{"formula": "tetragonal intermetallic CaSc4Zn5", "sg": "P4/mmm, no. 123", "case": "(101) face, film 6.6 angstroms in thickness", "xc": "DFT-r2SCAN", "surface energy γ [J m⁻²]": 1.49}
{"formula": "rhombohedral cobalt tin fluoride CoSnF6", "sg": "R-3, no. 148", "case": "(10-10) face, film 4.5 angstroms in thickness", "xc": "DFT-PBEsol", "surface energy γ [J m⁻²]": 0.47}